crystal & symmetry & case & method & remark & m$_e$* [m0] \\
\hline
CaBa$_3$S$_4$ & Cmmm, no. 65 & - & PBEsol & doubtful & 0.43 \\
Al$_3$InAs$_2$SbP & Pm, no. 6 & - & TASK & doubtful & 0.30 \\
AuNaCs$_3$I$_2$Cl & Pm, no. 6 & - & r²SCAN & doubtful & 0.69 \\
BeCaSi$_2$As$_4$ & I$\bar{4}$, no. 82 & - & LDA & doubtful & 0.15 \\
CdTlNaS$_2$ & C2/m, no. 12 & - & PBEsol & - & 0.23 \\
AlGa$_4$InSb$_6$ & P3m1, no. 156 & - & HSE06 & - & 0.04 \\
Mg$_2$NaRbP$_2$ & P4mm, no. 99 & - & LDA+SOC & - & 0.19 \\
KICl2 & R-3m & - & HSE06 & - & 0.89 \\
BeCd$_2$Mg$_2$Se$_5$ & Imm2, no. 44 & - & vdW-DF3-opt2 & - & 0.15 \\
Ba6GeO8 & Fm-3m & - & r²SCAN & - & 0.41 \\
HfK$_2$Cl$_2$I$_4$ & C2/m, no. 12 & - & PBEsol & doubtful & 1.02 \\
CdZn$_3$P$_8$ & P1, no. 1 & - & PBEsol & - & 0.52 \\
Zn$_2$CdS$_3$ & I$\bar{4}$m2, no. 119 & +1.5% (001) biaxial strain & SCAN & - & 0.18 \\
NbK$_3$O$_4$ & Imm2, no. 44 & - & PBEsol & - & 0.64 \\
VGaLi$_2$O$_4$ & I$\bar{4}$, no. 82 & - & r²SCAN & - & 0.83 \\
CuNO3 & R-3c & - & HSE06 & doubtful & 3.95 \\
Mg5ZnTe3Se3 & R3 & - & PBEsol & - & 0.18 \\
W$_4$Zn$_3$CdO$_{16}$ & P2, no. 3 & - & LDA & - & 1.41 \\
B$_6$P & R$\bar{3}$m, no. 166 & pressure: 5 GPa & LDA & - & 0.38 \\
ordered In0.5Ga0.25Al0.25Se & No. 5 & - & MN15-L & - & 0.40 \\
BaSb$_2$Te$_4$ & R$\bar{3}$m, no. 166 & - & rVV10 & doubtful: the gap is so narrow that the bands may be inverted & 0.11 \\
PbSc2S4 & R-3m & - & r2SCAN+rVV10 & - & 2.01 \\
Bi$_2$Sr$_2$O$_2$Te$_3$ & C2/m, no. 12 & - & PBEsol & - & 0.34 \\
TlCaO$_6$Cl & P312, no. 149 & - & r2SCAN+D3(BJ)-ATM & - & 0.45 \\